With SCAN, we obtain for ordered In0.2Al0.8As0.8Sb0.2 [R3m, rhombohedral] (under biaxial strain of +0.5% in the (0001) plane) a hole conductivity effective mass (directional harmonic mean) of 0.245 m_0. With r2SCAN+rVV10, we obtain for MgLa2ZrO6 [R-3, rhombohedral] (+1.5% biaxial strain in (0001), no Poisson relaxation) a hole conductivity effective mass (directional harmonic mean) of 1.139 m_0, a strain energy of 6.887 meV/atom and an average in-plane stress (σxx + σyy)/2 (tensile > 0) of 5.856 GPa. With r2SCAN, we obtain for AmCl2 [P21/c] (remark: doubtful) a hole conductivity effective mass (directional harmonic mean) of 4.681 m_0. With PBEsol+D3, we obtain for Sr2BiSbO6 [R-3, rhombohedral] (at a pressure of 4 GPa) (remark: doubtful) a hole conductivity effective mass (directional harmonic mean) of 1.224 m_0. Calculations on Ca3Sc3Sn2TaO14 [P321, trigonal] (at a pressure of 3 GPa) with r2SCAN yield a hole conductivity effective mass (directional harmonic mean) of 1.744 m_0. Calculations on Sc2Ge2O7 [C2/c, monoclinic] (lattice parameters set to Al2Ge2O7 values) with r2SCAN (remark: doubtful) yield a hole conductivity effective mass (directional harmonic mean) of 2.352 m_0. Calculations on Ba2BiTaO6 [R-3] (-2.4% uniaxial strain along [11-20]) with PBEsol (remark: doubtful: the cells may differ in a second way, such as a distortion that only some of them made, so their differences needn't come from the stated change) yield a hole conductivity effective mass (directional harmonic mean) of 0.417 m_0, a strain energy of -0.029 meV/atom and a uniaxial stress (tension positive) of -1.329 GPa. With r2SCAN, we obtain for ordered In0.2Ga0.8P0.4As0.6 [Imm2, orthorhombic] (-4.5% biaxial strain in (001), no Poisson relaxation) a hole conductivity effective mass (directional harmonic mean) of 0.198 m_0, a strain energy of 55.16 meV/atom and an average in-plane stress (σxx + σyy)/2 (tensile > 0) of -9.401 GPa. With r2SCAN+D3(BJ)-ATM+SOC, we obtain for C4H12Br6O4Ta2 [P-1, triclinic] (at a pressure of 1 GPa) (remark: doubtful) a hole conductivity effective mass (directional harmonic mean) of 4.444 m_0. Calculations on Mg8SeTe7 [Fmm2] (-1.5% biaxial strain in the (100) plane) with PBEsol yield a hole conductivity effective mass (directional harmonic mean) of 0.435 m_0, a strain energy of 2.617 meV/atom and an average in-plane stress (σxx + σyy)/2 (tensile > 0) of -0.843 GPa. With r2SCAN, we obtain for Bi2TeO6 [Cmce] a hole conductivity effective mass (directional harmonic mean) of 2.634 m_0 and a median of the optical transition energies of 7.382 eV. Calculations on Pb5Te2I6 [C2/m] with SCAN yield a hole conductivity effective mass (directional harmonic mean) of 1.196 m_0. With r2SCAN+rVV10, we obtain for ordered Mg0.25Cd0.75S0.25Se0.75 [P3m1, trigonal] (-4.5% biaxial strain in (0001), no Poisson relaxation) a hole conductivity effective mass (directional harmonic mean) of 0.372 m_0, a strain energy of 47.93 meV/atom and an average in-plane stress (σxx + σyy)/2 (tensile > 0) of -6.646 GPa. With rVV10, we obtain for C6H8O4 [P1, triclinic] (at a pressure of 4 GPa) (remark: doubtful) a hole conductivity effective mass (directional harmonic mean) of 4.174 m_0. With r2SCAN, we obtain for ordered Rb1.5Na0.5AuP [Pm, monoclinic] a hole conductivity effective mass (directional harmonic mean) of 1.502 m_0. Calculations on FeGa3 [P42/mnm, tetragonal] (shear strain of +2.25% between the [100] and [001] directions) with PBEsol yield a hole conductivity effective mass (directional harmonic mean) of 1.451 m_0, a strain energy of 2.212 meV/atom and a shear stress of 2.022 GPa. Calculations on Cs2NaNF6 [Fm-3m, cubic] with PBEsol (remark: doubtful) yield a hole conductivity effective mass (directional harmonic mean) of 6.976 m_0. Calculations on InSbF6 [C2/m, monoclinic] (uniaxial strain ∥ [100]: -3%) with r2SCAN (remark: doubtful) yield a hole conductivity effective mass (directional harmonic mean) of 1.321 m_0. Calculations on CsTaAs2O8 [C2/m, monoclinic] (+1% biaxial strain in (010), no Poisson relaxation) with r2SCAN (remark: doubtful) yield a hole conductivity effective mass (directional harmonic mean) of 4.289 m_0. Calculations on K4Na2SbBi [P-6m2, hexagonal] with WC (remark: doubtful: the gap is so narrow that the bands may be inverted) yield a hole conductivity effective mass (directional harmonic mean) of 0.330 m_0. With r2SCAN+SOC, we obtain for CdWN2 [P63/mmc, hexagonal] (lattice parameters set to ZnWN2 values) a hole conductivity effective mass (directional harmonic mean) of 0.784 m_0. With rVV10, we obtain for C10H10O2S2 [C2/c, monoclinic] (under biaxial strain of +0.75% in the (010) plane) (remark: doubtful) a hole conductivity effective mass (directional harmonic mean) of 3.381 m_0. Calculations on C4H6N2O4 [P-1, triclinic] (at a pressure of 2 GPa) with LDA (remark: doubtful) yield a hole conductivity effective mass (directional harmonic mean) of 3.081 m_0. With rVV10, we obtain for C12H16CdN2O8 [C2/m] (remark: doubtful) a hole conductivity effective mass (directional harmonic mean) of 7.251 m_0.